Computed values

- rutile TiO₂ with 2 Er_Ti and 1 V_O per 12-f.u. cell, minimum-energy configuration among those sampled, fully optimized, Pm symmetry, axes as in undistorted rutile, ordered a ≤ b: PBEsol on r2SCAN+rVV10 geometries (remark: not checked against measurements; the rutile cell can't hold a distortion that may lower it; its symmetry isn't settled) avg. Er Born effective charge (BEC, aa component) 4.16 e, site-averaged b-axis Born effective charge of erbium 4.16 e, average Born effective charge of Er along the c axis 4.98 e, avg. Ti Born effective charge (BEC, aa component) 5.41 e, site-averaged b-axis Born effective charge of titanium 5.41 e, average Born effective charge of Ti along the c axis 6.22 e
- cubic NbSrO₃, crystal structure from r2SCAN: LAK ⟨vF⟩ 6.80 ×10⁵ m/s
- surface reaction CH₂C(CH)N_ads → CHC(CH)N_ads + H_ads on single-crystal Mo(111): rev-vdW-DF2 (remark: this method missed its lab check) Ea from the adsorbed reactant 0.84 eV
- Hf(HPO₄)(H₂O)₆²⁺ (aq), dodecahedral, singlet, ligand bound by 2 phosphoryl O, protonated at phosphoryl O; ligand, in any protonation state: phosphate: B3LYP-D4/C-PCM with no outer waters bond length r(O-H) at the H bearing the most positive charge 0.973 angstrom, ZPE correction 468.1 kJ/mol, CN_Hf 8
- β-silicon nitride, silicon-on-nitrogen antisite defect adjacent to hydrogen at an interstitial site, charge +1, spin 1/2, on the N site with 3 Si at a mean 1.74 Å, about Cs symmetry, nucleus: N with 3 Si at 1.72 to 1.75 Å, 2.9 Å from the atom with the most spin, mean of 2 alike: r2SCAN on HSE06 geometries (remark: this charge is never the stable one) ¹⁴N quadrupole coupling constant e²qQ/h -2.42 MHz, Voronoi spin population of the atom 0.027 electrons
- dissociative electron capture by gaseous CH₂(SiH₃)₂ to form the CH₂SiH₃⁻ anion and neutral SiH₃, parent molecule: 1,3-disilapropane: r2SCAN-D4//ωB97X-D3(BJ) (remark: not checked against measurements) thermodynamic threshold (T = 0 K) 2.55 eV
- reaction Ta(NH3)Cp(CO)2* → Ta(NH3)Cp(CO)* + CO* on N-terminated ε-TaN(10-11): RPBE//rev-vdW-DF2 (remark: a bond is so stretched that an adsorbate may be little more than its pieces; a pose with a barely broken bond is lower; the barrier may be far too high, as the path may not begin at the reactant's lowest pose; an earlier saddle may be higher) Ea from the adsorbed reactant 0.38 eV
- amorphous InZnO_x (In/Zn = 1/3), Zn atom (bonded to 4 O; 2.74 Å from the defect) at interstitial H (charge +1; as a hydroxyl; nearest metals Zn at 2.1 Å, Zn at 2.4 Å, In at 2.6 Å, In at 2.7 Å and Zn at 2.7 Å): LAK on r2SCAN geometries (remark: such values missed their lab check; a learned potential made the glass; includes a lasting rearrangement of the glass) nuclear quadrupole coupling constant C_Q of ⁶⁷Zn 25.0 MHz
- a-SiO₂ (4.1 Si-CH₃/nm²), etch step (*O)3Si(CH3) + HCl(g) → (*O)2SiCl(CH3) + *OH (HCl breaking the Si-O back bond), Si site with initial Si-O bond lengths of 1.62, 1.64 and 1.67 Å and Si-C of 1.85 Å, cleavage of the 1.62 Å bond, 1.45 nm² surface cell: r2SCAN+rVV10 (remark: this method missed its lab check on barriers; a higher saddle may lie on the way; may include the release of crowding strain; one patch of a glass that a learned potential made; one site of one small amorphous model; the saddle covers only part of the step) activation barrier relative to the adsorbed reactants 1.20 eV, barrier height relative to the separated reactants 0.88 eV, reverse barrier 0.27 eV
- otherwise H-covered Si(001)-2×1, band of the symmetric Si-H stretch of SiH3 bonded to Ge (one mode per cell) at the reacting site after the step SiH4(g) → SiH3* + H* (at the two atoms of one dimer (bare Ge and bare Ge)), 2.4 nm² cell: rev-vdW-DF2 (remark: the product may have lower forms) vibrational frequency in the harmonic approximation 2130 1/cm
- amorphous InGaO_x (In/Ga = 3/1), O atom (of a hydroxyl; neighbours In at 2.08 Å (which has 6 O), In at 2.17 Å (6 O), In at 2.18 Å (6 O); H at 1.058 Å; 1.06 Å from the defect) at interstitial H (charge -1; as a hydroxyl; nearest metals Ga at 2.5 Å, Ga at 2.5 Å, In at 2.5 Å, In at 2.6 Å and In at 2.7 Å): HSE06 on r2SCAN geometries (remark: such values missed their lab check; a learned potential made the glass; metals trap two of the electrons, and in HSE06 such forms are almost never as stable as charge +1; the sign means little, as η is near 1) ¹⁷O C_Q 1.40 MHz, EFG asymmetry parameter η 0.52
- aqueous-phase deprotonation reaction [MoO(H₂O)₅]²⁺ → [Mo(OH)₃(H₂O)₃]⁺ + H⁺: r2SCAN-D4/SMD//B3LYP-D4 with 12 explicit outer waters (remark: the same calculation in ωB97M-V/SMD missed its lab check; the method's mean absolute error on like measurements is 2.6 log units; a structure keeps a stray imaginary mode) pKa value at 25 °C -5.7
- Ru_2 cluster on the clean wurtzite ZnO(101̄0) surface, lowest-energy isomer identified, without surface reaction: HSE06+D3(BJ)//r2SCAN+rVV10 (remark: the same calculation in r2SCAN+rVV10 missed its lab check; rests on an intact structure that is metastable against reacting with the surface) −E_form per atom of the adsorbed cluster, relative to isolated adatoms (positive = stable) 0.92 eV, E_(N−1) + E1 − EN (adsorbed clusters and isolated adatom) 1.84 eV, energy released per atom on forming the adsorbed cluster from free gas-phase atoms (positive if exothermic) 2.89 eV
- LaPdSn2 (Cmcm), r2SCAN structure, axes a < c < b: r2SCAN + spin-orbit coupling G/A (ballistic) across (001) 0.449 ×10¹⁵ S/m², G/A (ballistic) across (100) 0.420 ×10¹⁵ S/m², G/A (ballistic) across (010) 0.268 ×10¹⁵ S/m², G/A (ballistic) across (110) 0.416 ×10¹⁵ S/m², G/A (ballistic) across (101) 0.423 ×10¹⁵ S/m², G/A (ballistic) across (011) 0.442 ×10¹⁵ S/m²
- Ru(cyclo-CCH₂CH₂CHCHCH₂CH₂CH)(CO)₃* → Ru(CO)₃* + cyclo-CCH₂CH₂CHCHCH₂CH₂CH* on Ru(0001): harmonic transition-state theory on RPBE//rev-vdW-DF2 (remark: the saddle is mainly another motion than the bond's breaking) log10 of the backward rate constant in site⁻¹ s⁻¹ at 300 °C and unit coverages 8.2
- amorphous Ga₂O₃ (a-Ga₂O₃), O atom (bonded to 3 Ga at 1.82 to 2.00 Å), pristine structure from quench run 2: LAK on r2SCAN geometries (remark: such values missed their lab check; a learned potential made the glass) ¹⁷O C_Q 5.49 MHz